DFT results

dielectric-dependent range-separated hybrid r2SCAN run on an adatom of Cu on free-standing monolayer 2H-WSe2 finished: charge state with the lowest formation energy at midgap E_F = 1 e, largest stable q (signed) = 1 e, minimum stable defect charge q_min = -1 e
rev-vdW-DF2 run on Mo_S defect in freestanding single-layer 2H-MoS2 at +2% biaxial strain finished: charge state with the lowest formation energy at midgap E_F = 0.00 e
rev-vdW-DF2 run on an adatom of S on free-standing monolayer WS2 (2H) under 2% biaxial tension finished: charge state with the lowest formation energy at midgap E_F = 0.00 e